1. TaS2, sheet, -1.6% biaxial strain in its plane: PW91 N(E) within ~0.2 eV of EF 0.724 states/eV per atom
2. Cu2SnHfO4 [Cm]: LDA+U N(E) within ~0.2 eV of EF 0.099 states/eV per atom
3. fcc copper: GGA-PBE N(E) within ~0.2 eV of EF 0.309 states/eV per atom, mean Fermi velocity ⟨vF⟩ 10.77 10⁵ m/s, Hill shear modulus 51.51 GPa, isotropic Young's modulus in the Voigt–Reuss–Hill (VRH) scheme 138.0 GPa, Poisson's ratio (Voigt–Reuss–Hill average) 0.340, polycrystalline longitudinal sound velocity 4.925 km/s; vs experimental value: shear modulus = 46 GPa (99.90% pure), Young's modulus = 129.8 GPa (298 K, OFHC grade), Poisson's ratio = 0.355 (polycrystal, 300 K), longitudinal speed of sound = 5 km/s (298 K)
4. Ti2Ru3Al3 [P-4m2], -1.6% (100) biaxial strain: r²SCAN N(E) within ~0.2 eV of EF 0.489 states/eV per atom
5. SnSTe, sheet: RPBE N(E) within ~0.2 eV of EF 0.403 states/eV per atom
6. FeNiB2 [Amm2], uniaxial strain ε = +2% along [010]: r²SCAN N(E) within ~0.2 eV of EF 0.262 states/eV per atom, mean Fermi velocity ⟨vF⟩ 4.572 10⁵ m/s, spin polarization ratio near the Fermi energy 16.54 %, highest spin magnetic moment among all atomic sites 1.509 μB
7. Mn2OSe [R-3m]: GGA-PBEsol N(E) within ~0.2 eV of EF 0.444 states/eV per atom, mean Fermi velocity ⟨vF⟩ 3.742 10⁵ m/s, spin polarization ratio near the Fermi energy 7.19 %, highest spin magnetic moment among all atomic sites 3.501 μB
8. NiPt3Pd2Au2 [Fmm2], +2.25% biaxial strain in (010), no Poisson relaxation: GGA-PBE N(E) within ~0.2 eV of EF 1.406 states/eV per atom, spin polarization ratio near the Fermi energy -45.33 %, highest spin magnetic moment among all atomic sites 0.883 μB, mean in-plane stress σ∥ (positive = tensile) 8.424 GPa